formula	space group	case	theory	⟨ε⊥⟩ [%]
SrCuSF	P4/nmm	-3.6% uniaxial strain along [001]	DFT-HSE06	1.107
Pb4CdS3Se2	I4/mmm	-1.2% uniaxial strain along [001]	DFT-HSE06	0.112